DFT results

PET-OMAD-S (machine-learned potential) gives V5Se4 (vanadium selenide) (I4/m) (+1.5% uniaxial strain along [100]) a total energy per atom referenced to zero strain of 1.467 meV/atom and a tension-positive uniaxial stress of 2.006 GPa. PET-MAD-S 1.6 (machine-learned potential) predicts that the In-Bi compound InBi (P4/nmm) (+0.8% biaxial strain in the (110) plane) (remark: doubtful: it relaxed to a cell whose proportions differ from the given one's by over 8%) has a total energy per atom referenced to zero strain of 0.284 meV/atom and an avg. in-plane stress (+ = tension) of 0.203 GPa. PBEsol predicts that SiO2 (Ia-3d) (-1.5% biaxial strain in the (111) plane) has a total energy per atom referenced to zero strain of 2.197 meV/atom and an avg. in-plane stress (+ = tension) of -1.219 GPa. GFN1-xTB (tight binding) predicts that wurtzite InAs (P63mc) (+4.5% shear strain between [0001] and [1-100]) has a total energy per atom referenced to zero strain of 1.945 meV/atom and a stress in shear of 0.497 GPa. r2SCAN gives Mg6Zn3HgS2Te8 (Cm) (+2% biaxial strain in the (100) plane, other dimensions held) a total energy per atom referenced to zero strain of 5.037 meV/atom and an avg. in-plane stress (+ = tension) of 1.245 GPa. SevenNet-l3i5 (machine-learned potential) predicts that the Mg-La-Ni-Ga compound MgLaNi2Ga2 (P-3m1) (+2.4% biaxial strain in the (0001) plane) has a total energy per atom referenced to zero strain of 10.38 meV/atom and an avg. in-plane stress (+ = tension) of 3.779 GPa. PBEsol+D3(BJ) predicts that stannite-type Cu2ZnGeS4 (+3% shear strain between [001] and [100]) has a total energy per atom referenced to zero strain of 2.465 meV/atom and a stress in shear of 1.480 GPa. r2SCAN gives the Y-Zn-Sn compound YZnSn (P63/mmc) (-0.5% biaxial strain in the (0001) plane) (remark: doubtful) a total energy per atom referenced to zero strain of 0.398 meV/atom.